| Compound | Symmetry | System | Method | Remark | Result |
|---|---|---|---|---|---|
| Ga2Se3 | C2/m | sheet, 1 ML | DFT (LDA) | - | mean electron mass 0.19 electron masses |
| FrY2F7 | Cmmm | substitutional O impurity at the F site (OF) (site 2 of 3), substitution level 1/21 | EV93 | - | net spin moment of the cell 1.009 μB |
| As2Te3 | P-1 | substitutional S impurity at the As site (SAs), substitution level 1/18 | DFT (LDA) | - | calculated gap between filled and empty levels 0.000 eV |
| CsKCa2Sb2 | P4mm | - | DFT-PBEsol | - | volume 39.9 Å³ per atom |
| In8Al | I4/mmm | - | r2SCAN+D4+SOC | doubtful | density of states within about 0.2 eV of the Fermi level 0.400 states/eV per atom |
| FePdNi4 | C2/m | (100) slab, slab thickness = 11.3 Å | DFT-HSE06 | - | work function 4.26 eV |
| CdAs2 | P41212 | (001) slab, slab thickness = 20.6 Å | DFT (LDA) | - | electron affinity 3.99 eV |
| TaNbSi | Fmmm | - | PBEsol+DMFT | - | calculated band gap 0.00 eV |
| InAlSe2 | Cc | (010) surface, 13.0 Å film | HISS | - | calculated smallest direct gap 2.231 eV |
| scheelite-type LiBiF4 | - | - | PBEsol+D3(BJ) | - | calculated smallest direct gap 4.964 eV |
| Sc4IrCu2In | C2/m | - | DFT-HSE06 | - | density of states within about 0.4 eV of the Fermi level 0.485 states/eV per atom |
| Y2Ir4CuP3 | P-4m2 | Te substituting for P (4-fold site), 1 in 12 | MACE-MPA-0 (machine-learned potential) | - | substitution energy 1.43 eV |
| Nb2Cr3Si | P63/mmc | neutral Cr vacancy defect (VCr), 36-atom simulation cell, with respect to the elemental phases | DFT-HSE06 | doubtful: it includes the strain energy of another functional's geometry | defect formation energy 3.02 eV |
| Mg3RhCu2In3 | P-62m | (10-10) surface, 19.7 Å film | DFT-r2SCAN | - | density of states within about 0.2 eV of the Fermi level 0.347 states/eV per atom |
| Hf3Ir3GaGe2 | P-62m | (10-10) slab, slab thickness = 22.5 Å | DFT-r2SCAN | - | surface energy 2.57 J/m² |
| Ru3CuAl4 | P4/mmm | substitutional Zn impurity at the Al site (ZnAl), 12.5% Zn doping | DFT-r2SCAN | - | density of states within about 0.4 eV of the Fermi level 0.452 states/eV per atom |